r²SCAN+rVV10 run on cubic In₈As₇P [F-43m] finished: ρ = 5.51 g/cc, energy above the convex hull of competing phases = 2 meV atom⁻¹, cohesive energy = 3.24 eV per atom
r2SCAN run on stannite Cu₂ZnSiTe₄ finished: ρ = 5.71 g/cc, energy above the convex hull of competing phases = 12 meV atom⁻¹, cohesive energy = 3.11 eV per atom; vs lab value: density 5.77 g/cm³ (stannite, 300 K, X-ray)
r²SCAN+rVV10 run on monoclinic AsSe₂ [P2₁] finished: ρ = 5.03 g/cc, energy above the convex hull of competing phases = 21 meV atom⁻¹, cohesive energy = 2.91 eV per atom
r2SCAN run on hexagonal Ti₅Ga₃ [P6₃/mcm], spin-paired calculation finished: ρ = 5.68 g/cc, cohesive energy = 4.46 eV per atom, N(E_F) = 1.124 per eV per atom
r²SCAN+U run on perovskite DyVO₃ finished: ρ = 7.72 g/cc
r2SCAN run on monoclinic Ho₆NiSe₅ [C2/m] finished: ρ = 8.51 g/cc, energy above the convex hull of competing phases = -63 meV atom⁻¹, N(E_F) = 0.27 per eV per atom
r2SCAN run on tetragonal Sr₂CuGaO₃S [P4/nmm] finished: ρ = 5.50 g/cc, energy above the convex hull of competing phases = 15 meV atom⁻¹, cohesive energy = 4.94 eV per atom
r²SCAN+U+rVV10 run on NiGeO2 [P1] finished: ρ = 5.81 g/cc
r²SCAN+rVV10 run on rocksalt AlSb finished: ρ = 5.31 g/cc, cohesive energy = 3.24 eV per atom, N(E_F) = 0.50 per eV per atom; vs lab value: AlSb (F-43m): density 4.26 g/cm³ (300 K), cohesive energy 652 kJ/mol (heats of formation)
r2SCAN run on chalcopyrite CdSnAs₂ finished: ρ = 5.58 g/cc, energy above the convex hull of competing phases = -63 meV atom⁻¹, cohesive energy = 2.72 eV per atom; vs lab value: density 5.72 g/cm³ (chalcopyrite)
r²SCAN+U run on tetragonal Li₄Fe₃AlO₈ [P-4m2] finished: ρ = 4.16 g/cc, energy above the convex hull of competing phases = 17 meV atom⁻¹
r²SCAN+rVV10 run on orthorhombic SiSe₂ finished: ρ = 3.68 g/cc, energy above the convex hull of competing phases = 15 meV atom⁻¹, cohesive energy = 3.90 eV per atom; vs lab value: density 3.65 g/cm³; SiSe2 (phase not stated): cohesive energy 3.61 eV per atom (heats of formation)
r2SCAN run on TaNiPt2 [I4/mmm] finished: ρ = 18.06 g/cc, energy above the convex hull of competing phases = 12 meV atom⁻¹, cohesive energy = 6.68 eV per atom, N(E_F) = 0.39 per eV per atom
r2SCAN run on Zr9Re4O3 [P63/mmc] finished: ρ = 9.94 g/cc, energy above the convex hull of competing phases = -10 meV atom⁻¹, cohesive energy = 6.92 eV per atom, N(E_F) = 0.55 per eV per atom
r²SCAN+rVV10 run on trigonal La₃Pb₂Br₂ [P-3m1], spin-paired calculation finished: ρ = 6.19 g/cc, cohesive energy = 4.41 eV per atom, N(E_F) = 0.279 per eV per atom
r²SCAN+U run on Sr2CrSbO6 [C2/m] finished: ρ = 6.03 g/cc, energy above the convex hull of competing phases = -35 meV atom⁻¹
r2SCAN run on trigonal Sc₃Fe₈Al [P3m1] finished: ρ = 5.94 g/cc, energy above the convex hull of competing phases = 43 meV atom⁻¹, cohesive energy = 4.56 eV per atom, N(E_F) = 0.60 per eV per atom
r2SCAN run on monoclinic La₃Ge₂Si₂ [C2/m] finished: ρ = 5.85 g/cc, energy above the convex hull of competing phases = -13 meV atom⁻¹, cohesive energy = 4.99 eV per atom, N(E_F) = 0.35 per eV per atom
r2SCAN run on B4 MgS finished: ρ = 2.06 g/cc, cohesive energy = 3.99 eV per atom; vs lab value: MgS (Fm-3m): density 2.68 g/cm³ (pycnometry), cohesive energy 4 eV per atom (from formation heats)
r²SCAN+rVV10 run on orthorhombic SiTe [Cmc2₁] finished: ρ = 4.51 g/cc, energy above the convex hull of competing phases = 58 meV atom⁻¹, cohesive energy = 3.68 eV per atom
r2SCAN run on Mn5Al2B2 [Cmce] finished: ρ = 5.67 g/cc, energy above the convex hull of competing phases = 108 meV atom⁻¹, cohesive energy = 4.22 eV per atom, N(E_F) = 0.38 per eV per atom
r2SCAN run on tetragonal ZrTaSb [I4/mmm] finished: ρ = 10.35 g/cc, energy above the convex hull of competing phases = 13 meV atom⁻¹, cohesive energy = 5.94 eV per atom, N(E_F) = 0.45 per eV per atom
r2SCAN run on V5Se8 [C2/m] finished: ρ = 5.59 g/cc, energy above the convex hull of competing phases = -16 meV atom⁻¹, cohesive energy = 4.33 eV per atom, N(E_F) = 0.06 per eV per atom
r²SCAN+rVV10 run on ZrSn2Se4 [Pbam], no spin finished: ρ = 5.10 g/cc, cohesive energy = 4.27 eV per atom
r2SCAN run on triclinic NaPO₃ [P-1] finished: ρ = 2.69 g/cc, energy above the convex hull of competing phases = -71 meV atom⁻¹, cohesive energy = 5.00 eV per atom; vs lab value: NaPO3 (amorphous): density 2.48 g/cm³
r2SCAN run on hydrophilite (CaCl₂) finished: ρ = 2.19 g/cc, energy above the convex hull of competing phases = -252 meV atom⁻¹, cohesive energy = 4.30 eV per atom; vs lab value: density 2.15 g/cm³ (given as specific gravity), cohesive energy 4.17 eV per atom (heats of formation)
r2SCAN run on MgTi4N5 [C2/m] finished: ρ = 4.98 g/cc, energy above the convex hull of competing phases = 5 meV atom⁻¹, cohesive energy = 6.24 eV per atom, N(E_F) = 0.36 per eV per atom
r2SCAN run on LiSbSe2 [R-3m] finished: ρ = 5.12 g/cc, energy above the convex hull of competing phases = 19 meV atom⁻¹, cohesive energy = 2.99 eV per atom
r2SCAN run on YAl2Si2 [P-3m1] finished: ρ = 3.30 g/cc, energy above the convex hull of competing phases = -12 meV atom⁻¹, cohesive energy = 4.54 eV per atom, N(E_F) = 0.31 per eV per atom
r2SCAN run on hexagonal HfTa₂B₆ [P6/mmm] finished: ρ = 11.95 g/cc, energy above the convex hull of competing phases = 35 meV atom⁻¹, N(E_F) = 0.21 per eV per atom
r2SCAN run on FeVO₄-II finished: ρ = 3.99 g/cc, energy above the convex hull of competing phases = 12 meV atom⁻¹, cohesive energy = 5.60 eV per atom; vs lab value: FeVO4 (P-1): density 3650 kg/m³, or 3.65 g/cm³
r2SCAN run on orthorhombic RhGe [Pnma] finished: ρ = 9.64 g/cc, energy above the convex hull of competing phases = -59 meV atom⁻¹, cohesive energy = 5.21 eV per atom, N(E_F) = 0.46 per eV per atom; vs lab value: density 9.7 g/cm³ (calculated from X-ray cell)